## tetragonal GeO<sub>2</sub>, As-As pair (As<sub>Ge</sub>–As<sub>Ge</sub>), charge +1, spin 1/2, about C2v symmetry, nucleus: O with 3 Ge at 1.87 to 1.90 Å, 4.34 Å from the atom with the most spin, mean of 2 alike
PBEsol on HSE06 geometries results
remark: this charge is never the stable one
a<sub>iso</sub>(¹⁷O): -21.6 MHz
axial component of the ¹⁷O hyperfine tensor, (A∥ − A<sub>iso</sub>)/2: -1.28 MHz
¹⁷O nuclear quadrupole coupling e²Qq/h: 7.84 MHz
net spin within the atom's Voronoi cell: 0.010 electrons

## tetragonal HfSiO<sub>4</sub> in I4<sub>1</sub>/amd, Si-Ti pair (Si<sub>Hf</sub>–Ti<sub>Hf</sub>), charge +1, spin 1/2, about C1 symmetry, nucleus: O with 1 Si at 1.56 Å and 1 Hf at 2.01 Å, 2.63 Å from the atom with the most spin
DD-PBE0 on HSE06 geometries results
a<sub>iso</sub>(¹⁷O): -4.59 MHz
axial component of the ¹⁷O hyperfine tensor, (A∥ − A<sub>iso</sub>)/2: -7.37 MHz
¹⁷O nuclear quadrupole coupling e²Qq/h: -3.59 MHz
net spin within the atom's Voronoi cell: 0.040 electrons